Computed values

r2SCAN meta-GGA predicts that an O atom (bonded to 1 In and 2 Ga; to 2 Ga without the defect; 2.55 Å from the defect) at interstitial H (charge -1; as H on metal; nearest metals Ga at 1.7 Å, Zn at 1.7 Å, Ga at 2.5 Å, In at 3.5 Å and In at 3.6 Å) in amorphous In-Ga-Zn-O (In:Ga:Zn = 2:3:1) (remark: such values missed their lab check; a learned potential made the glass; usually not the lowest form at this charge; includes a lasting rearrangement of the glass) has a NQCC C_Q for ¹⁷O of 6.31 MHz and an asymmetry parameter of the nuclear quadrupole interaction of 0.50. HSE06 on r2SCAN geometries predicts that an O atom (bonded to 3 In and 1 Zn; to 2 In and 1 Zn without the defect; 3.22 Å from the defect) at interstitial H (charge -1; as H on metal; nearest metals Zn at 1.7 Å, Zn at 1.8 Å, Zn at 2.8 Å, Zn at 3.1 Å and In at 3.5 Å) in amorphous In-Zn oxide (In:Zn = 1:1) (remark: such values missed their lab check; a learned potential made the glass; usually not the lowest form at this charge) has a NQCC C_Q for ¹⁷O of 3.11 MHz. r2SCAN meta-GGA predicts that an O atom (neighbours Ga at 1.81 Å (which has 4 O), Ga at 1.86 Å (5 O), In at 2.35 Å (6 O); 2.6 Å from the defect) at interstitial H (charge -1; as H on metal; nearest metals In at 1.8 Å, In at 1.9 Å, In at 2.7 Å, In at 3.0 Å and Zn at 3.2 Å) in amorphous In-Ga-Zn-O (In:Ga:Zn = 3:2:1) (remark: such values missed their lab check; a learned potential made the glass; usually not the lowest form at this charge) has a NQCC C_Q for ¹⁷O of -4.48 MHz and an asymmetry parameter of the nuclear quadrupole interaction of 0.59. LAK on r2SCAN geometries gives an O atom (bonded to 1 In, 2 Ga and 1 Zn at 1.88 to 2.29 Å) in amorphous In-Ga-Zn oxide (In:Ga:Zn = 1:3:2) (defect-free, quenched sample 6) (remark: such values missed their lab check; a learned potential made the glass) a NQCC C_Q for ¹⁷O of 2.60 MHz. LAK on r2SCAN geometries predicts that an O atom (bonded to 1 In and 2 Ga at 1.83 to 2.12 Å) (the lower in coupling of 2 such) in amorphous indium-gallium oxide (1:5 In:Ga) (quenched sample no. 7, free of defects) (remark: such values missed their lab check; a learned potential made the glass) has a NQCC C_Q for ¹⁷O of 4.74 MHz. HSE06 on r2SCAN geometries gives an O atom (bonded to 3 Ga; 3.49 Å from the defect) at interstitial H (charge -1; as a hydroxyl; nearest metals Ga at 2.5 Å, Ga at 2.7 Å, In at 2.7 Å, In at 2.7 Å and Zn at 2.8 Å) in amorphous In-Ga-Zn-O (In:Ga:Zn = 1:4:1) (remark: such values missed their lab check; a learned potential made the glass; metals trap two of the electrons, and in HSE06 such forms are almost never as stable as charge +1; includes a lasting rearrangement of the glass) a NQCC C_Q for ¹⁷O of 6.06 MHz. r2SCAN meta-GGA predicts that an O atom (bonded to 4 In; 2.75 Å from the defect) at an O vacancy holding two H (charge 0; as two H on metals; the missing O was bonded to 2 In and 1 Zn; nearest metals Zn at 1.9 Å, In at 2.2 Å, In at 2.4 Å, Zn at 3.2 Å and In at 3.4 Å) in amorphous In-Zn oxide (In:Zn = 5:1) (remark: such values missed their lab check; a learned potential made the glass; the structure isn't a minimum in HSE06) has a NQCC C_Q for ¹⁷O of 3.42 MHz and an asymmetry parameter of the nuclear quadrupole interaction of 0.83. LAK on r2SCAN geometries gives an O atom (bonded to 1 In and 2 Ga at 1.83 to 2.16 Å) in amorphous In-Ga oxide (In:Ga = 1:2) (defect-free, quenched sample 5) (remark: such values missed their lab check; a learned potential made the glass) a NQCC C_Q for ¹⁷O of 4.42 MHz.